Calculated properties

GGA-PBEsol gives LiCu2P2 (space group I4/mmm) a resistivity at 300 K of 9.8 μΩ cm.
r2SCAN meta-GGA predicts that B2 LaMg has a resistivity at 300 K of 61.3 μΩ cm.
GGA-PBEsol gives TiHfN (space group Pmn2<sub>1</sub>) a resistivity at 300 K of 29.8 μΩ cm.
r2SCAN meta-GGA predicts that TiTaN2 (space group P-6m2) (on the lattice of HfTaN2) (remark: doubtful: the k-mesh, or the interpolation on it, may be too coarse) has a resistivity at 300 K of 78.1 μΩ cm.